Simulation summary

According to r2SCAN, MnNi$_{2}$ZnN (space group P4/mmm) has an absorption of a small sphere in water (400 to 700 nm) of 15 μm²/μm³ and an absorption of a small sphere in water (700 to 1350 nm) of 7.2 μm²/μm³.
At the r2SCAN level, InSn4 (space group Immm) shows an absorption of a small sphere in water (400 to 700 nm) of 4.5 μm²/μm³ and an absorption of a small sphere in water (700 to 1350 nm) of 1.5 μm²/μm³.
At the r2SCAN level, C14 ZrAl$_{2}$ (space group P6$_{3}$/mmc) shows an absorption of a small sphere in water (400 to 700 nm) of 11 μm²/μm³ and an absorption of a small sphere in water (700 to 1350 nm) of 4.0 μm²/μm³.
According to r2SCAN, MoCrRh2 (space group I4/mmm) has an absorption of a small sphere in water (400 to 700 nm) of 6.8 μm²/μm³ and an absorption of a small sphere in water (700 to 1350 nm) of 3.1 μm²/μm³.
According to r2SCAN, Ba$_{2}$LaTeO$_{6}$ (space group I4/m) has an absorption of a small sphere in water (400 to 700 nm) of 1.1 μm²/μm³ and an absorption of a small sphere in water (700 to 1350 nm) of 0.83 μm²/μm³.
According to r2SCAN, Rh3PdAl4 (space group P4/mmm) has an absorption of a small sphere in water (400 to 700 nm) of 24 μm²/μm³ and an absorption of a small sphere in water (700 to 1350 nm) of 6.5 μm²/μm³.
According to r2SCAN, SrMg$_{2}$Au$_{4}$Al (space group R-3m) has an absorption of a small sphere in water (400 to 700 nm) of 14 μm²/μm³ and an absorption of a small sphere in water (700 to 1350 nm) of 4.2 μm²/μm³.
At the r2SCAN level, TaWB (space group Cmcm) shows an absorption of a small sphere in water (400 to 700 nm) of 11 μm²/μm³ and an absorption of a small sphere in water (700 to 1350 nm) of 4.9 μm²/μm³.
At the r2SCAN level, Ti5CrRu4 (space group P4/mmm) shows an absorption of a small sphere in water (400 to 700 nm) of 6.9 μm²/μm³ and an absorption of a small sphere in water (700 to 1350 nm) of 3.4 μm²/μm³.
At the r2SCAN level, RhIrZnSi (space group F-43m) shows an absorption of a small sphere in water (400 to 700 nm) of 15 μm²/μm³ and an absorption of a small sphere in water (700 to 1350 nm) of 7.0 μm²/μm³.
At the r2SCAN level, ScMgZnAl (space group Pmmm) shows an absorption of a small sphere in water (400 to 700 nm) of 16 μm²/μm³ and an absorption of a small sphere in water (700 to 1350 nm) of 5.4 μm²/μm³.
At the r2SCAN level, D023-ZrGa$_{3}$ shows an absorption of a small sphere in water (400 to 700 nm) of 8.0 μm²/μm³ and an absorption of a small sphere in water (700 to 1350 nm) of 3.8 μm²/μm³.
According to r2SCAN, Ca$_{3}$LaPt$_{8}$ (space group R3m) has an absorption of a small sphere in water (400 to 700 nm) of 18 μm²/μm³ and an absorption of a small sphere in water (700 to 1350 nm) of 5.0 μm²/μm³.
At the r2SCAN level, YSc$_{2}$AgO (space group P4/mmm) shows an absorption of a small sphere in water (400 to 700 nm) of 22 μm²/μm³ and an absorption of a small sphere in water (700 to 1350 nm) of 6.7 μm²/μm³.
At the r2SCAN level, SrAu$_{9}$Zn$_{2}$ (space group I4$_{1}$/amd) shows an absorption of a small sphere in water (400 to 700 nm) of 32 μm²/μm³ and an absorption of a small sphere in water (700 to 1350 nm) of 2.1 μm²/μm³.
According to r2SCAN, La$_{4}$PtS$_{7}$ (space group C2/m) has an absorption of a small sphere in water (400 to 700 nm) of 3.2 μm²/μm³ and an absorption of a small sphere in water (700 to 1350 nm) of 7.1 μm²/μm³.
At the r2SCAN level, BaNi$_{2}$In (space group P6$_{3}$/mmc) shows an absorption of a small sphere in water (400 to 700 nm) of 26 μm²/μm³ and an absorption of a small sphere in water (700 to 1350 nm) of 7.6 μm²/μm³.
At the r2SCAN level, SrAuZn (space group P-6m2) shows an absorption of a small sphere in water (400 to 700 nm) of 23 μm²/μm³ and an absorption of a small sphere in water (700 to 1350 nm) of 9.4 μm²/μm³.
At the r2SCAN level, VRh$_{5}$Zn$_{2}$ (space group I4/mmm) shows an absorption of a small sphere in water (400 to 700 nm) of 7.7 μm²/μm³ and an absorption of a small sphere in water (700 to 1350 nm) of 2.2 μm²/μm³.
At the r2SCAN level, ScNi$_{3}$ (space group Pm-3m) shows an absorption of a small sphere in water (400 to 700 nm) of 11 μm²/μm³ and an absorption of a small sphere in water (700 to 1350 nm) of 2.9 μm²/μm³.
According to r2SCAN, Co$_{2}$WGa (space group P4/mmm) has an absorption of a small sphere in water (400 to 700 nm) of 11 μm²/μm³ and an absorption of a small sphere in water (700 to 1350 nm) of 4.7 μm²/μm³.
According to r2SCAN, VRhIr$_{2}$ (space group Cmcm) has an absorption of a small sphere in water (400 to 700 nm) of 5.3 μm²/μm³ and an absorption of a small sphere in water (700 to 1350 nm) of 2.1 μm²/μm³.
According to r2SCAN, Pt$_{2}$NbGa (space group P6$_{3}$/mmc) has an absorption of a small sphere in water (400 to 700 nm) of 7.9 μm²/μm³ and an absorption of a small sphere in water (700 to 1350 nm) of 3.0 μm²/μm³.
According to r2SCAN, MgAg$_{12}$Al$_{3}$ (space group P4/mmm) has an absorption of a small sphere in water (400 to 700 nm) of 26 μm²/μm³ and an absorption of a small sphere in water (700 to 1350 nm) of 1.4 μm²/μm³.
At the r2SCAN level, BaSr$_{2}$Al$_{9}$ (space group R-3m) shows an absorption of a small sphere in water (400 to 700 nm) of 13 μm²/μm³ and an absorption of a small sphere in water (700 to 1350 nm) of 3.8 μm²/μm³.
According to r2SCAN, HfZrMoRh (space group P4mm) has an absorption of a small sphere in water (400 to 700 nm) of 13 μm²/μm³ and an absorption of a small sphere in water (700 to 1350 nm) of 4.4 μm²/μm³.
According to r2SCAN, Ca$_{2}$CuZn$_{7}$ (space group P-4m2) has an absorption of a small sphere in water (400 to 700 nm) of 28 μm²/μm³ and an absorption of a small sphere in water (700 to 1350 nm) of 2.5 μm²/μm³.
According to r2SCAN, TaNb$_{6}$W$_{5}$ (space group Immm) has an absorption of a small sphere in water (400 to 700 nm) of 12 μm²/μm³ and an absorption of a small sphere in water (700 to 1350 nm) of 4.5 μm²/μm³.
At the r2SCAN level, La$_{2}$SiBC (space group P2$_{1}$/m) shows an absorption of a small sphere in water (400 to 700 nm) of 17 μm²/μm³ and an absorption of a small sphere in water (700 to 1350 nm) of 7.4 μm²/μm³.
According to r2SCAN, Sc2MgRh3 (space group P4/mmm) has an absorption of a small sphere in water (400 to 700 nm) of 23 μm²/μm³ and an absorption of a small sphere in water (700 to 1350 nm) of 5.1 μm²/μm³.
According to r2SCAN, ScHfNiPt (space group F-43m) has an absorption of a small sphere in water (400 to 700 nm) of 22 μm²/μm³ and an absorption of a small sphere in water (700 to 1350 nm) of 9.0 μm²/μm³.
According to r2SCAN, CaCu2GaSi (space group Imm2) has an absorption of a small sphere in water (400 to 700 nm) of 17 μm²/μm³ and an absorption of a small sphere in water (700 to 1350 nm) of 6.9 μm²/μm³.